| Formula | Symmetry | Functional | Result | experimental value |
|---|---|---|---|---|
| La₂Pd₃GaAl₄ | #115 | r2SCAN | mean Bader basin volume (La) 22.3 Å³; mean Bader basin volume (Pd) 29.4 Å³; mean Bader basin volume (Ga) 23.6 Å³; mean Bader basin volume (Al) 10.7 Å³ | - |
| Ca₂LaSbO₆ | #14 | r2SCAN | mean Bader charge (Ca) 1.60 e; mean Bader charge (La) 2.13 e; mean Bader charge (Sb) 3.04 e; mean Bader charge (O) -1.39 e | - |
| Na₂Au₂Zn | #71 | r2SCAN | unscreened plasma energy of free electrons 6.35 eV; least unscreened plasma energy over polarisations 4.65 eV; lowest plasmon 7.57 eV; plasmonic quality −ε1/ε2 at 633 nm 2.0; sunlight absorbed by an opaque piece 27 %; daylight through a 10 nm film 50 % | - |
| ScZr₂Ir₃ | #123 | r2SCAN | bulk modulus 190 GPa | - |
| As₂Se₃ | #164 | HSE06 | calculated band gap 0.89 eV | As2Se3 (amorphous): optical gap 1.8 eV (300 K, optical absorption) |
| W₃GaAl₃Ge₂ | #5 | r2SCAN | reflectance (450 nm) 42 %; reflectance (550 nm) 44 %; reflectance (633 nm) 46 %; reflectance (650 nm) 46 % | - |
| Sr₂MgAg₃Ge₄ | #115 | r2SCAN | interband ε2 (3 eV) 10; interband ε2 (5 eV) 6.0 | - |
| Rb4OTe | Cmcm | HSE06 | calculated band gap 2.18 eV | - |